## Sr3Ir2In3 (C2/m)
DFT (r2SCAN) results
Im ε_inter at ħω = 3 eV: 8.9
Im ε_inter at ħω = 5 eV: 4.6

## TlBa2CuO5 (P4/mmm)
DFT (r2SCAN) results
Im ε_inter at ħω = 0.5 eV: 15
Im ε_inter at ħω = 0.75 eV: 7.6
Im ε_inter at ħω = 1 eV: 4.4
Im ε_inter at ħω = 1.25 eV: 2.1
Im ε_inter at ħω = 1.5 eV: 2.2
Im ε_inter at ħω = 2 eV: 2.5

## NbW7 (P4/mmm)
DFT (r2SCAN) results
Im ε_inter at ħω = 0.5 eV: 38
Im ε_inter at ħω = 0.75 eV: 24
Im ε_inter at ħω = 1 eV: 24
Im ε_inter at ħω = 1.25 eV: 29
Im ε_inter at ħω = 1.5 eV: 29
Im ε_inter at ħω = 2 eV: 24

## Hf6Ga2B (P-62m)
DFT (r2SCAN) results
Im ε_inter at ħω = 0.5 eV: 41
Im ε_inter at ħω = 0.75 eV: 25
Im ε_inter at ħω = 1 eV: 18
Im ε_inter at ħω = 1.25 eV: 16
Im ε_inter at ħω = 1.5 eV: 22
Im ε_inter at ħω = 2 eV: 26

## Ba3InAlSn2 (Imm2)
DFT (r2SCAN) results
Im ε_inter at ħω = 3 eV: 11
Im ε_inter at ħω = 5 eV: 5.1

## Ca3Zn9Ga2 (Immm)
DFT (r2SCAN) results
Im ε_inter at ħω = 0.5 eV: 78
Im ε_inter at ħω = 0.75 eV: 81
Im ε_inter at ħω = 1 eV: 52
Im ε_inter at ħω = 1.25 eV: 32
Im ε_inter at ħω = 1.5 eV: 32
Im ε_inter at ħω = 2 eV: 22

## TaIrGa (P-62m)
DFT (r2SCAN) results
Im ε_inter at ħω = 3 eV: 25
Im ε_inter at ħω = 5 eV: 15

## Ti3Si2 (P4/mbm)
DFT (r2SCAN) results
Im ε_inter at ħω = 0.5 eV: 39
Im ε_inter at ħω = 0.75 eV: 35
Im ε_inter at ħω = 1 eV: 32
Im ε_inter at ħω = 1.25 eV: 24
Im ε_inter at ħω = 1.5 eV: 21
Im ε_inter at ħω = 2 eV: 18